{"compound": "IrPtSi₂", "space_group": "P2₁/m, No. 11", "system": "Si_{Ir}⁰, 32-site supercell, all Δμ = 0 relative to the elemental phases", "method": "PET-OMAD-S (machine-learned potential)", "formation enthalpy [eV]": 2.2}
{"compound": "(111)-oriented Pd₃In surface", "space_group": "Pm3̄m, No. 221", "system": "6.8 Å slab", "method": "DFT-LDA", "surface energy σ [J/m2]": 1.5}
{"compound": "Ga4TeSe3", "space_group": "P3m1", "system": "neutral Te vacancy, 32-atom cell, from the pure elements", "method": "PBE+D3(BJ)", "formation enthalpy [eV]": 1.9}
{"compound": "MoSeTe", "space_group": "P6₃mc, No. 186", "method": "rVV10", "softest optical mode frequency at q = 0 (negative if unstable) [cm⁻¹]": 23.46}
{"compound": "(110)-oriented rutile-type SiO₂ surface", "system": "14.8 Å slab", "lab value": "SiO2 (amorphous): ionisation energy 9.4 eV", "method": "GGA-PBEsol", "E_vac − E_VBM [eV]": 7.9}
{"compound": "BiSb", "space_group": "Pm-3m", "method": "PET-OMat-S (machine-learned potential)", "ΔH_mix from the Im3̄m end members Sb and Bi [meV atom⁻¹]": -2.517}
{"compound": "corundum-type Ti₂O₃", "space_group": "R3̄c, No. 167", "method": "GGA-PBE", "remark": "doubtful", "average DOS within approximately ±0.2 eV of the Fermi level [states/eV per atom]": 0.421}
{"compound": "ZrO₂", "space_group": "P4₂/nmc, No. 137", "system": "substitutional vanadium impurity at the zirconium site, 1 of 8 replaced", "method": "PBE0", "theoretical ε(lowest unoccupied) − ε(highest occupied) [eV]": 3.523, "net spin magnetization integrated over the cell [μ_B]": 1, "largest single-site spin moment (m_max) [μ_B]": 0.973}
{"compound": "HfMoN₂", "space_group": "P6̄m2, No. 187", "system": "Oᵢ⁰, 36-atom simulation cell", "method": "SCAN", "average DOS within approximately ±0.4 eV of the Fermi level [states/eV per atom]": 0.410}
{"compound": "(100)-oriented ordered Zr₀.₅Ti₀.₅O₂ surface", "space_group": "Pmn2₁, No. 31", "system": "3.9 Å slab", "method": "GGA-PBEsol", "electron affinity [eV]": 3.4}
{"compound": "MnP", "system": "(100) film, about 8 Å thick, with As for the outermost P", "method": "r²SCAN", "remark": "doubtful", "WF [eV]": 4.7}
{"compound": "rhombohedral BN", "system": "nanosheet, 2-layer", "lab value": "BN (cubic, F-43m): electron affinity -0.3 eV", "method": "DFT-LDA", "remark": "doubtful", "electron affinity [eV]": 1.8}